Relaxed structures from a DFT study of CH3C(CH)O adsorbed on Al/Cu-terminated η2-CuAl(001) (axes b < c < a)

They can include metastable forms and reference structures, such as a clean host or a free molecule. Learned potentials proposed many of the starting structures, and made any amorphous part.

A slab (Al60C3Cu55H4O), relaxed in rev-vdW-DF2 with the first 80 atoms held:
123
Lattice="11.861 0 0 -5.7262 10.3872 0 0 0 30" pbc="T T F"
Al 3.222 1.439 6
Cu 5.719 1.651 6.026
Al -0.295 3.516 6
Cu 2.202 3.728 6.026
Al 8.048 5.594 6
Cu -1.315 5.806 6.026
Al 4.531 7.671 6
Cu 7.028 7.883 6.026
Al 1.013 9.749 6
Cu 3.511 9.961 6.026
Al 8.217 1.863 6.053
Al 4.699 3.94 6.053
Al 1.182 6.018 6.053
Al -2.335 8.095 6.053
Al 6.008 10.173 6.053
Cu 1.074 1.818 7.314
Cu 9.417 3.895 7.314
Cu 5.9 5.973 7.314
Cu 2.382 8.05 7.314
Cu -1.135 10.128 7.314
Cu 10.333 1.429 7.399
Cu 6.815 3.507 7.399
Cu 3.298 5.584 7.399
Cu -0.219 7.662 7.399
Cu -3.737 9.739 7.399
Al 5.745 1.694 8.638
Al 2.228 3.772 8.638
Al -1.29 5.849 8.638
Al 7.054 7.926 8.638
Al 3.536 10.004 8.638
Al 2.954 0.985 8.86
Al -0.563 3.063 8.86
Al 7.78 5.14 8.86
Al 4.263 7.217 8.86
Al 0.745 9.295 8.86
Al 0.163 0.276 9.083
Al 8.507 2.353 9.083
Al 4.989 4.431 9.083
Al 1.472 6.508 9.083
Al -2.046 8.586 9.083
Cu 7.436 0.541 10.321
Cu 3.919 2.618 10.321
Cu 0.401 4.696 10.321
Cu -3.116 6.773 10.321
Cu 5.227 8.851 10.321
Cu 4.834 0.152 10.406
Cu 1.317 2.229 10.406
Cu -2.201 4.307 10.406
Cu 6.143 6.384 10.406
Cu 2.625 8.462 10.406
Al 9.552 0.107 11.668
Cu 0.189 0.319 11.694
Al 2.686 0.531 11.72
Al 6.035 2.185 11.668
Cu 8.532 2.397 11.694
Al -0.832 2.608 11.72
Al 2.517 4.262 11.668
Cu 5.015 4.474 11.694
Al 7.512 4.686 11.72
Al -1 6.34 11.668
Cu 1.497 6.551 11.694
Al 3.995 6.763 11.72
Al -4.518 8.417 11.668
Cu -2.02 8.629 11.694
Al 0.477 8.841 11.72
Cu 7.404 0.486 12.982
Cu 3.886 2.564 12.982
Cu 0.369 4.641 12.982
Cu -3.148 6.718 12.982
Cu 5.195 8.796 12.982
Cu 4.802 0.097 13.067
Cu 1.284 2.175 13.067
Cu -2.233 4.252 13.067
Cu 6.111 6.33 13.067
Cu 2.593 8.407 13.067
Al 0.214 0.362 14.305
Al 8.557 2.44 14.305
Al 5.04 4.517 14.305
Al 1.523 6.595 14.305
Al -1.995 8.672 14.305
Al 5.83 1.712 14.546
Al -1.233 5.922 14.531
Al 7.094 7.988 14.527
Al 3.573 10.086 14.537
Al 2.19 3.803 14.601
Al 2.955 0.975 14.66
Al 4.303 7.285 14.721
Al -0.556 3.144 14.79
Al 7.807 5.187 14.76
Al 0.801 9.317 14.753
Cu 4.158 2.951 15.891
Cu 3.239 5.479 15.939
Cu 10.266 1.303 16.09
Cu 6.681 3.393 16.079
Cu -0.31 7.527 16.085
Cu -3.829 9.588 16.054
Cu 7.675 1.021 16.245
Cu -2.875 7.197 16.194
Cu 5.483 9.288 16.17
Cu 0.754 5.128 16.321
Al 0.626 1.028 17.116
Cu 3.021 1.16 17.115
Al 8.934 3.076 17.12
Al 1.898 7.235 17.112
Al -1.62 9.36 17.106
Cu 4.334 7.355 17.212
Cu -0.372 3.232 17.307
Cu 7.806 5.257 17.277
Al -1.52 5.449 17.292
Al 6.752 7.443 17.255
Cu 0.811 9.503 17.25
Al 3.3 9.623 17.302
Al 5.495 1.47 17.509
Al 5.162 4.928 17.461
Al 2.457 3.563 17.622
C 4.027 4.135 19.006
O 5.362 2.148 19.192
C 4.662 3.106 19.736
H 3.607 4.901 19.679
C 4.596 3.013 21.233
H 4.139 2.05 21.512
H 5.616 3.011 21.649
H 4.02 3.833 21.676

A slab (Al60C3Cu55H4O), relaxed in rev-vdW-DF2 with the first 80 atoms held:
123
Lattice="11.861 0 0 -5.7262 10.3872 0 0 0 30" pbc="T T F"
Al 3.222 1.439 6
Cu 5.719 1.651 6.026
Al -0.295 3.516 6
Cu 2.202 3.728 6.026
Al 8.048 5.594 6
Cu -1.315 5.806 6.026
Al 4.531 7.671 6
Cu 7.028 7.883 6.026
Al 1.013 9.749 6
Cu 3.511 9.961 6.026
Al 8.217 1.863 6.053
Al 4.699 3.94 6.053
Al 1.182 6.018 6.053
Al -2.335 8.095 6.053
Al 6.008 10.173 6.053
Cu 1.074 1.818 7.314
Cu 9.417 3.895 7.314
Cu 5.9 5.973 7.314
Cu 2.382 8.05 7.314
Cu -1.135 10.128 7.314
Cu 10.333 1.429 7.399
Cu 6.815 3.507 7.399
Cu 3.298 5.584 7.399
Cu -0.219 7.662 7.399
Cu -3.737 9.739 7.399
Al 5.745 1.694 8.638
Al 2.228 3.772 8.638
Al -1.29 5.849 8.638
Al 7.054 7.926 8.638
Al 3.536 10.004 8.638
Al 2.954 0.985 8.86
Al -0.563 3.063 8.86
Al 7.78 5.14 8.86
Al 4.263 7.217 8.86
Al 0.745 9.295 8.86
Al 0.163 0.276 9.083
Al 8.507 2.353 9.083
Al 4.989 4.431 9.083
Al 1.472 6.508 9.083
Al -2.046 8.586 9.083
Cu 7.436 0.541 10.321
Cu 3.919 2.618 10.321
Cu 0.401 4.696 10.321
Cu -3.116 6.773 10.321
Cu 5.227 8.851 10.321
Cu 4.834 0.152 10.406
Cu 1.317 2.229 10.406
Cu -2.201 4.307 10.406
Cu 6.143 6.384 10.406
Cu 2.625 8.462 10.406
Al 9.552 0.107 11.668
Cu 0.189 0.319 11.694
Al 2.686 0.531 11.72
Al 6.035 2.185 11.668
Cu 8.532 2.397 11.694
Al -0.832 2.608 11.72
Al 2.517 4.262 11.668
Cu 5.015 4.474 11.694
Al 7.512 4.686 11.72
Al -1 6.34 11.668
Cu 1.497 6.551 11.694
Al 3.995 6.763 11.72
Al -4.518 8.417 11.668
Cu -2.02 8.629 11.694
Al 0.477 8.841 11.72
Cu 7.404 0.486 12.982
Cu 3.886 2.564 12.982
Cu 0.369 4.641 12.982
Cu -3.148 6.718 12.982
Cu 5.195 8.796 12.982
Cu 4.802 0.097 13.067
Cu 1.284 2.175 13.067
Cu -2.233 4.252 13.067
Cu 6.111 6.33 13.067
Cu 2.593 8.407 13.067
Al 0.214 0.362 14.305
Al 8.557 2.44 14.305
Al 5.04 4.517 14.305
Al 1.523 6.595 14.305
Al -1.995 8.672 14.305
Al 5.719 1.778 14.545
Al 2.282 3.843 14.537
Al -1.255 5.915 14.527
Al 7.09 8.011 14.531
Al 3.582 9.985 14.603
Al -0.524 3.13 14.721
Al 0.735 9.29 14.66
Al 2.946 1.045 14.753
Al 7.809 5.186 14.76
Al 4.331 7.263 14.79
Cu 7.611 0.911 15.89
Cu 10.27 1.327 15.938
Cu 6.78 3.334 16.078
Cu 3.219 5.465 16.09
Cu -0.307 7.508 16.054
Cu -3.811 9.594 16.085
Cu 4.224 3.059 16.244
Cu 0.661 5.131 16.17
Cu -2.862 7.189 16.194
Cu 5.434 9.369 16.323
Al 0.594 1 17.112
Al 5.415 5.154 17.12
Al 1.907 7.277 17.116
Al -1.573 9.333 17.106
Cu 0.867 9.438 17.116
Cu -0.477 3.192 17.212
Cu 3.104 1.143 17.25
Al 2.009 3.381 17.302
Cu 7.87 5.22 17.277
Al -1.568 5.352 17.256
Cu 4.318 7.467 17.307
Al 6.814 7.532 17.292
Al 5.669 1.367 17.508
Al 8.86 2.748 17.457
Al 3.241 10.109 17.625
C 8.712 1.369 19.006
O 6.327 1.593 19.189
H 9.585 1.382 19.679
C 7.505 1.455 19.735
C 7.458 1.408 21.235
H 6.835 0.554 21.547
H 6.965 2.315 21.618
H 8.455 1.315 21.679

A slab (Al60C3Cu55H4O), relaxed in rev-vdW-DF2 with the first 80 atoms held:
123
Lattice="11.861 0 0 -5.7262 10.3872 0 0 0 30" pbc="T T F"
Al 3.222 1.439 6
Cu 5.719 1.651 6.026
Al -0.295 3.516 6
Cu 2.202 3.728 6.026
Al 8.048 5.594 6
Cu -1.315 5.806 6.026
Al 4.531 7.671 6
Cu 7.028 7.883 6.026
Al 1.013 9.749 6
Cu 3.511 9.961 6.026
Al 8.217 1.863 6.053
Al 4.699 3.94 6.053
Al 1.182 6.018 6.053
Al -2.335 8.095 6.053
Al 6.008 10.173 6.053
Cu 1.074 1.818 7.314
Cu 9.417 3.895 7.314
Cu 5.9 5.973 7.314
Cu 2.382 8.05 7.314
Cu -1.135 10.128 7.314
Cu 10.333 1.429 7.399
Cu 6.815 3.507 7.399
Cu 3.298 5.584 7.399
Cu -0.219 7.662 7.399
Cu -3.737 9.739 7.399
Al 5.745 1.694 8.638
Al 2.228 3.772 8.638
Al -1.29 5.849 8.638
Al 7.054 7.926 8.638
Al 3.536 10.004 8.638
Al 2.954 0.985 8.86
Al -0.563 3.063 8.86
Al 7.78 5.14 8.86
Al 4.263 7.217 8.86
Al 0.745 9.295 8.86
Al 0.163 0.276 9.083
Al 8.507 2.353 9.083
Al 4.989 4.431 9.083
Al 1.472 6.508 9.083
Al -2.046 8.586 9.083
Cu 7.436 0.541 10.321
Cu 3.919 2.618 10.321
Cu 0.401 4.696 10.321
Cu -3.116 6.773 10.321
Cu 5.227 8.851 10.321
Cu 4.834 0.152 10.406
Cu 1.317 2.229 10.406
Cu -2.201 4.307 10.406
Cu 6.143 6.384 10.406
Cu 2.625 8.462 10.406
Al 9.552 0.107 11.668
Cu 0.189 0.319 11.694
Al 2.686 0.531 11.72
Al 6.035 2.185 11.668
Cu 8.532 2.397 11.694
Al -0.832 2.608 11.72
Al 2.517 4.262 11.668
Cu 5.015 4.474 11.694
Al 7.512 4.686 11.72
Al -1 6.34 11.668
Cu 1.497 6.551 11.694
Al 3.995 6.763 11.72
Al -4.518 8.417 11.668
Cu -2.02 8.629 11.694
Al 0.477 8.841 11.72
Cu 7.404 0.486 12.982
Cu 3.886 2.564 12.982
Cu 0.369 4.641 12.982
Cu -3.148 6.718 12.982
Cu 5.195 8.796 12.982
Cu 4.802 0.097 13.067
Cu 1.284 2.175 13.067
Cu -2.233 4.252 13.067
Cu 6.111 6.33 13.067
Cu 2.593 8.407 13.067
Al 0.214 0.362 14.305
Al 8.557 2.44 14.305
Al 5.04 4.517 14.305
Al 1.523 6.595 14.305
Al -1.995 8.672 14.305
Al 5.795 1.749 14.518
Al 2.313 3.845 14.475
Al 7.087 8.001 14.528
Al 3.578 10.069 14.542
Al -1.29 5.892 14.566
Al 7.762 5.195 14.729
Al 4.283 7.263 14.749
Al 0.773 9.336 14.75
Al 2.977 1.039 14.755
Al -0.52 3.104 14.814
Cu 0.637 5.073 15.973
Cu 10.259 1.29 16.107
Cu 4.199 3.026 16.143
Cu 6.733 3.35 16.052
Cu 3.186 5.448 16.075
Cu -0.273 7.491 16.058
Cu -3.826 9.604 16.071
Cu 7.709 0.953 16.188
Cu -2.864 7.215 16.175
Cu 5.474 9.278 16.193
Al 8.957 3.114 17.071
Al 5.4 5.121 17.107
Al -1.625 9.262 17.12
Al 0.585 1 17.153
Al 2.039 3.388 17.215
Cu 7.877 5.286 17.22
Cu 4.318 7.331 17.245
Cu 0.831 9.387 17.249
Cu 3.058 1.123 17.256
Al 5.53 1.268 17.287
Al 6.809 7.514 17.297
Al 3.25 9.505 17.274
Cu -0.412 3.28 17.404
Al -1.495 5.587 17.454
Al 1.752 6.982 17.492
C -0.6 4.911 19.072
O 1.407 6.24 19.09
C 0.567 5.402 19.657
H -1.214 4.336 19.778
H 1.988 4.539 21.002
C 0.993 5.012 21.047
H 0.286 4.322 21.519
H 1.101 5.914 21.669

A slab (Al60C3Cu55H4O), relaxed in rev-vdW-DF2 with the first 80 atoms held:
123
Lattice="11.861 0 0 -5.7262 10.3872 0 0 0 30" pbc="T T F"
Al 3.222 1.439 6
Cu 5.719 1.651 6.026
Al -0.295 3.516 6
Cu 2.202 3.728 6.026
Al 8.048 5.594 6
Cu -1.315 5.806 6.026
Al 4.531 7.671 6
Cu 7.028 7.883 6.026
Al 1.013 9.749 6
Cu 3.511 9.961 6.026
Al 8.217 1.863 6.053
Al 4.699 3.94 6.053
Al 1.182 6.018 6.053
Al -2.335 8.095 6.053
Al 6.008 10.173 6.053
Cu 1.074 1.818 7.314
Cu 9.417 3.895 7.314
Cu 5.9 5.973 7.314
Cu 2.382 8.05 7.314
Cu -1.135 10.128 7.314
Cu 10.333 1.429 7.399
Cu 6.815 3.507 7.399
Cu 3.298 5.584 7.399
Cu -0.219 7.662 7.399
Cu -3.737 9.739 7.399
Al 5.745 1.694 8.638
Al 2.228 3.772 8.638
Al -1.29 5.849 8.638
Al 7.054 7.926 8.638
Al 3.536 10.004 8.638
Al 2.954 0.985 8.86
Al -0.563 3.063 8.86
Al 7.78 5.14 8.86
Al 4.263 7.217 8.86
Al 0.745 9.295 8.86
Al 0.163 0.276 9.083
Al 8.507 2.353 9.083
Al 4.989 4.431 9.083
Al 1.472 6.508 9.083
Al -2.046 8.586 9.083
Cu 7.436 0.541 10.321
Cu 3.919 2.618 10.321
Cu 0.401 4.696 10.321
Cu -3.116 6.773 10.321
Cu 5.227 8.851 10.321
Cu 4.834 0.152 10.406
Cu 1.317 2.229 10.406
Cu -2.201 4.307 10.406
Cu 6.143 6.384 10.406
Cu 2.625 8.462 10.406
Al 9.552 0.107 11.668
Cu 0.189 0.319 11.694
Al 2.686 0.531 11.72
Al 6.035 2.185 11.668
Cu 8.532 2.397 11.694
Al -0.832 2.608 11.72
Al 2.517 4.262 11.668
Cu 5.015 4.474 11.694
Al 7.512 4.686 11.72
Al -1 6.34 11.668
Cu 1.497 6.551 11.694
Al 3.995 6.763 11.72
Al -4.518 8.417 11.668
Cu -2.02 8.629 11.694
Al 0.477 8.841 11.72
Cu 7.404 0.486 12.982
Cu 3.886 2.564 12.982
Cu 0.369 4.641 12.982
Cu -3.148 6.718 12.982
Cu 5.195 8.796 12.982
Cu 4.802 0.097 13.067
Cu 1.284 2.175 13.067
Cu -2.233 4.252 13.067
Cu 6.111 6.33 13.067
Cu 2.593 8.407 13.067
Al 0.214 0.362 14.305
Al 8.557 2.44 14.305
Al 5.04 4.517 14.305
Al 1.523 6.595 14.305
Al -1.995 8.672 14.305
Al 5.788 1.761 14.526
Al 2.277 3.843 14.526
Al 7.091 7.998 14.526
Al 3.579 10.071 14.527
Al -1.288 5.875 14.6
Al -0.515 3.076 14.727
Al 7.766 5.193 14.729
Al 4.284 7.259 14.746
Al 0.775 9.343 14.725
Al 2.985 1.031 14.756
Cu -0.259 7.522 16.01
Cu 10.245 1.289 16.07
Cu 6.736 3.364 16.067
Cu 0.624 5.116 16.089
Cu 3.177 5.469 16.088
Cu -2.846 7.189 16.144
Cu -3.81 9.594 16.074
Cu 7.705 0.984 16.181
Cu 4.169 3.05 16.169
Cu 5.48 9.28 16.174
Al 0.585 0.996 17.11
Al 8.969 3.134 17.11
Al 5.4 5.14 17.105
Cu -0.462 3.231 17.213
Cu 7.883 5.305 17.214
Cu 4.33 7.352 17.24
Al -1.624 9.226 17.169
Cu 0.828 9.432 17.204
Cu 3.048 1.127 17.261
Al 5.513 1.286 17.285
Al 1.994 3.423 17.309
Al 6.836 7.534 17.299
Al 3.258 9.535 17.257
Al 1.767 7.05 17.512
Al -1.418 5.612 17.622
O 1.366 6.614 19.169
C -0.992 6.259 19.406
C 0.234 6.601 19.898
H -1.805 6.288 20.142
C 0.486 7.005 21.324
H 0.891 8.03 21.356
H 1.248 6.348 21.77
H -0.428 6.961 21.928

A slab (Al60C3Cu55H4O), relaxed in rev-vdW-DF2 with the first 80 atoms held:
123
Lattice="11.861 0 0 -5.7262 10.3872 0 0 0 30" pbc="T T F"
Al 3.222 1.439 6
Cu 5.719 1.651 6.026
Al -0.295 3.516 6
Cu 2.202 3.728 6.026
Al 8.048 5.594 6
Cu -1.315 5.806 6.026
Al 4.531 7.671 6
Cu 7.028 7.883 6.026
Al 1.013 9.749 6
Cu 3.511 9.961 6.026
Al 8.217 1.863 6.053
Al 4.699 3.94 6.053
Al 1.182 6.018 6.053
Al -2.335 8.095 6.053
Al 6.008 10.173 6.053
Cu 1.074 1.818 7.314
Cu 9.417 3.895 7.314
Cu 5.9 5.973 7.314
Cu 2.382 8.05 7.314
Cu -1.135 10.128 7.314
Cu 10.333 1.429 7.399
Cu 6.815 3.507 7.399
Cu 3.298 5.584 7.399
Cu -0.219 7.662 7.399
Cu -3.737 9.739 7.399
Al 5.745 1.694 8.638
Al 2.228 3.772 8.638
Al -1.29 5.849 8.638
Al 7.054 7.926 8.638
Al 3.536 10.004 8.638
Al 2.954 0.985 8.86
Al -0.563 3.063 8.86
Al 7.78 5.14 8.86
Al 4.263 7.217 8.86
Al 0.745 9.295 8.86
Al 0.163 0.276 9.083
Al 8.507 2.353 9.083
Al 4.989 4.431 9.083
Al 1.472 6.508 9.083
Al -2.046 8.586 9.083
Cu 7.436 0.541 10.321
Cu 3.919 2.618 10.321
Cu 0.401 4.696 10.321
Cu -3.116 6.773 10.321
Cu 5.227 8.851 10.321
Cu 4.834 0.152 10.406
Cu 1.317 2.229 10.406
Cu -2.201 4.307 10.406
Cu 6.143 6.384 10.406
Cu 2.625 8.462 10.406
Al 9.552 0.107 11.668
Cu 0.189 0.319 11.694
Al 2.686 0.531 11.72
Al 6.035 2.185 11.668
Cu 8.532 2.397 11.694
Al -0.832 2.608 11.72
Al 2.517 4.262 11.668
Cu 5.015 4.474 11.694
Al 7.512 4.686 11.72
Al -1 6.34 11.668
Cu 1.497 6.551 11.694
Al 3.995 6.763 11.72
Al -4.518 8.417 11.668
Cu -2.02 8.629 11.694
Al 0.477 8.841 11.72
Cu 7.404 0.486 12.982
Cu 3.886 2.564 12.982
Cu 0.369 4.641 12.982
Cu -3.148 6.718 12.982
Cu 5.195 8.796 12.982
Cu 4.802 0.097 13.067
Cu 1.284 2.175 13.067
Cu -2.233 4.252 13.067
Cu 6.111 6.33 13.067
Cu 2.593 8.407 13.067
Al 0.214 0.362 14.305
Al 8.557 2.44 14.305
Al 5.04 4.517 14.305
Al 1.523 6.595 14.305
Al -1.995 8.672 14.305
Al 2.28 3.846 14.531
Al -1.248 5.913 14.533
Al 7.086 7.995 14.527
Al 3.602 10.036 14.542
Al 5.746 1.747 14.568
Al -0.528 3.12 14.748
Al 2.951 1.055 14.753
Al 7.813 5.179 14.762
Al 4.315 7.251 14.752
Al 0.761 9.342 14.792
Cu 7.685 0.917 15.983
Cu 10.261 1.298 16.037
Cu 6.745 3.342 16.106
Cu 3.221 5.454 16.079
Cu -0.299 7.514 16.072
Cu -3.831 9.603 16.051
Cu 4.222 3.062 16.242
Cu 0.679 5.137 16.189
Cu -2.867 7.205 16.164
Cu 5.474 9.322 16.224
Al 0.611 1.003 17.116
Al 8.945 3.058 17.105
Al 5.423 5.179 17.115
Al 1.917 7.266 17.129
Al -1.638 9.307 17.079
Cu 3.11 1.13 17.253
Cu -0.459 3.218 17.255
Al 2.022 3.37 17.305
Cu 7.878 5.297 17.268
Al -1.511 5.467 17.306
Cu 4.347 7.418 17.255
Al 6.824 7.559 17.309
Cu 0.81 9.425 17.331
Al 5.632 1.329 17.466
Al 3.328 9.738 17.474
C 6.468 0.226 19.008
O 8.863 0.201 19.08
C 7.698 0.417 19.647
H 5.629 0.204 19.721
C 7.806 0.883 21.071
H 8.437 1.785 21.106
H 6.827 1.105 21.509
H 8.316 0.116 21.675
